## Ba2PdAu4Ga3 (P-4m2)
r2SCAN results
CIE 1976 lightness: 81
CIE 1976 a* coordinate: 1
CIELAB b*: 1
metric chroma C*_ab: 2

## Sc8AsTe4Se3 (No. 166)
r2SCAN results
CIE 1976 lightness: 59
CIE 1976 a* coordinate: 8
CIELAB b*: 5
metric chroma C*_ab: 9

## Sr6RhPd (No. 38)
r2SCAN+rVV10 results
CIE 1976 lightness: 78
CIE 1976 a* coordinate: -1
CIELAB b*: 4
metric chroma C*_ab: 4

## CaMgNi2In4 (No. 38)
r2SCAN results
CIE 1976 lightness: 79
CIE 1976 a* coordinate: -1
CIELAB b*: -2
metric chroma C*_ab: 2

## SrLa2Au6 (No. 191)
r2SCAN results
CIE 1976 lightness: 76
CIE 1976 a* coordinate: 0.00
CIELAB b*: 12
metric chroma C*_ab: 12

## BaMgAl2Si (Imm2)
r2SCAN results
CIE 1976 lightness: 77
CIE 1976 a* coordinate: 2
CIELAB b*: -5
metric chroma C*_ab: 5

## Pd4AgBi (No. 12)
r2SCAN results
CIE 1976 lightness: 81
CIE 1976 a* coordinate: 1
CIELAB b*: 6
metric chroma C*_ab: 6

## LaOTeS2 (No. 129)
r2SCAN results
CIE 1976 lightness: 79
CIE 1976 a* coordinate: 3
CIELAB b*: 8
metric chroma C*_ab: 8

## Y2IrPd3In2 (No. 156)
r2SCAN results
CIE 1976 lightness: 77
CIE 1976 a* coordinate: 1
CIELAB b*: 2
metric chroma C*_ab: 2

## Sc6NiP2 (No. 189)
r2SCAN results
CIE 1976 lightness: 69
CIE 1976 a* coordinate: 3
CIELAB b*: -1
metric chroma C*_ab: 3

## YIrAl11 (C2/m)
r2SCAN results
CIE 1976 lightness: 88
CIE 1976 a* coordinate: 1
CIELAB b*: 2
metric chroma C*_ab: 2

## LaMgPdZn2 (Imm2)
r2SCAN results
CIE 1976 lightness: 83
CIE 1976 a* coordinate: -4
CIELAB b*: 8
metric chroma C*_ab: 9

## Zr3Ni2PtAl3 (P-62m)
r2SCAN results
CIE 1976 lightness: 78
CIE 1976 a* coordinate: 0.00
CIELAB b*: 1
metric chroma C*_ab: 1

## Sr2PdZn2P3 (No. 194)
r2SCAN results
CIE 1976 lightness: 62
CIE 1976 a* coordinate: 4
CIELAB b*: -4
metric chroma C*_ab: 6

## Sc2Ga3Sn3 (No. 47)
r2SCAN results
CIE 1976 lightness: 87
CIE 1976 a* coordinate: 1
CIELAB b*: 4
metric chroma C*_ab: 4

## AlB2-type ThNi2
r2SCAN results
CIE 1976 lightness: 81
CIE 1976 a* coordinate: 3
CIELAB b*: 2
metric chroma C*_ab: 4